[RPBE] single nickel adatom at the B-type step edge, with its triangular microfacet, on platinum (111) (remark: the same calculation in r2SCAN+rVV10 missed its lab check on barriers): E_d on the upper terrace (hop mechanism) = 0.239 eV, migration barrier along the step bottom, by hopping = 0.286 eV, step-descent barrier by hopping, from the upper step edge = 0.530 eV, ES barrier for descent by hopping, E_saddle(step) − E_saddle(terrace) = 0.286 eV, E_ex for descent of the step (from the upper edge) = 0.650 eV, ES barrier for descent by exchange, E_saddle(step) − E_saddle(terrace) = 0.406 eV
[GGA-PBEsol] single Zn adatom at a type-A step edge (square microfacet) of Rh(111) (remark: the same calculation in r2SCAN+rVV10 missed its lab check on barriers): E_d on the upper terrace (hop mechanism) = 0.112 eV, migration barrier along the step bottom, by hopping = 0.477 eV, step-descent barrier by hopping, from the upper step edge = 0.287 eV, ES barrier for descent by hopping, E_saddle(step) − E_saddle(terrace) = 0.208 eV, E_ex for descent of the step (from the upper edge) = 0.805 eV, ES barrier for descent by exchange, E_saddle(step) − E_saddle(terrace) = 0.725 eV
[r²SCAN+rVV10] single magnesium adatom at the B-type step edge, with its triangular microfacet, on zinc (0001) (remark: this method missed its lab check on barriers): E_d on the upper terrace (hop mechanism) = 0.015 eV, migration barrier along the step bottom, by hopping = 0.172 eV, step-descent barrier by hopping, from the upper step edge = 0.080 eV, ES barrier for descent by hopping, E_saddle(step) − E_saddle(terrace) = -0.026 eV, E_ex for descent of the step (from the upper edge) = 0.031 eV, ES barrier for descent by exchange, E_saddle(step) − E_saddle(terrace) = -0.074 eV